Computed values

* HfMn3Mg8 (P3m1): r2SCAN meta-GGA density ρ 3.548 g cm⁻³, nearest-neighbor distance averaged over all atoms 2.884 Å, lattice parameter a 5.627 Å, unit-cell parameter c 9.176 Å, average distance from the Mg site to its first coordination shell 3.026 Å
* Fe11 Ir4 Mn1 (Pm3̄m): WC magnetic moment per atom 2.19 μB per atom
* Cd1 Hg1 S6 Zn4 (P3m1): r2SCAN meta-GGA cell volume per atom 21.5 A^3/atom
* La2 Ni17 (R3̄m): DFT-LDA (remark: doubtful: it includes the strain energy of another functional's geometry) ΔH_f -0.15 eV/atom
* Cd2 Co1 N1 Pt1 (P4/mmm): HSE06 hybrid DFT ΔH_f 0.29 eV/atom
* stannite-type CuMn₂InSe₄ (I4̄2m), uniaxial [110] strain of -0.5%: PBEsol+DMFT calculated band gap E_g 1.01 eV
* Cr3 Ge2 Mo3 (R32): MS-B86bl mean density of states in a window of roughly ±0.2 eV centred on E_F 0.633 states/eV per atom
* Al5 As2 N1 Sb2 (Cm), pressurized to 1 GPa: r2SCAN meta-GGA cell volume per atom 22.7 A^3/atom
* Al2SiO5 (Cmcm): DFT (PBEsol) ΔH_f -2.93 eV/atom [measured: Al2SiO5 (sillimanite, Pnma): formation enthalpy -2587.8 kJ/mol (298 K)]
* SrP (C2/m): SevenNet-0 (machine-learned potential) ΔH_f -0.95 eV/atom
* Pt6 Ta7 (R3̄m), uniaxial [112̄0] strain of -1.5%, laterally clamped: DFT (PBEsol) mean density of states in a window of roughly ±0.4 eV centred on E_F 0.684 states/eV per atom, energy difference ΔE with respect to the unstrained lattice 6.103 meV per atom, uniaxial normal stress (compression negative) -8.097 GPa
* Al2 B2 N1 P3 (P3m1): r2SCAN meta-GGA (remark: doubtful: the gap is so narrow that the bands may be crossed or inverted) calculated lowest direct band-gap energy E_dir 0.045 eV
* ditungsten boride (W₂B) (I4/mcm), +1.8% shear deformation between [001] and [100]: r2SCAN meta-GGA mean density of states in a window of roughly ±0.2 eV centred on E_F 0.529 states/eV per atom, energy difference ΔE with respect to the unstrained lattice 2.088 meV per atom, shear component of the stress tensor 3.030 GPa
* Mg3Cu3Sb4 (P-43m): PET-OMat-S (machine-learned potential) cell volume per atom 24.7 A^3/atom
* C₁₂H₆S₆ (C2/c): r²SCAN+D3(BJ) (remark: doubtful) m_h* (harmonic average over directions) 3.266 mₑ
* C₁₂H₁₂S₄ (P2₁/c): rVV10 (remark: doubtful: the cell isn't fully relaxed; without LO-TO splitting) top zone-centre optical mode 3025 cm⁻¹
* calcium oxide (CaO) (Pm3̄m), pressurized to 4 GPa: DFT (PBEsol) electron effective mass m* 0.56 mₑ [measured: CaO (phase not stated) at ambient pressure: electron mass 0.68 m_e (700 to 800 K, polaron, Hall mobility)]
* cubic Laves phase ScCo₂: DFT (PBEsol) lowest optical phonon frequency at Γ (imaginary shown as negative) 159.4 cm⁻¹
* Hf3 Mg1 N1 (Pm3̄m): WC incompressibility 148 GPa
* Mg1 O6 W2 (P3̄1m): WC (remark: doubtful: it includes the strain energy of another functional's geometry) ΔH_f -2.17 eV/atom
* Al1 Cd1 Cu1 Te3 (Cm): r2SCAN meta-GGA incompressibility 49 GPa
* Ba2 O8 Sr1 Ta2 (R3̄m), at the lattice parameters of Ba₂SrV₂O₈: r2SCAN meta-GGA m_h* (harmonic average over directions) 2.596 mₑ
* In1 Li1 O2 (P6₃/mmc): AM05 cell volume per atom 13.9 A^3/atom
* C5FeO5 (C2/c), +2% biaxial strain in the (001) plane: rVV10 energy difference ΔE with respect to the unstrained lattice 0.569 meV per atom, average of the two in-plane principal stresses (tension taken as positive) 0.274 GPa